DFT results

| crystal | space group | system | theory | remark | result |
|---|---|---|---|---|---|
| L12 Ni3Pt(1 1 1) | - | 8.3 Å film | HSEsol | doubtful | work function 4.59 eV |
| AuZr4N3 | #194 | - | r2SCAN | - | cell length a 3.269 Å; cell length c 24.62 Å |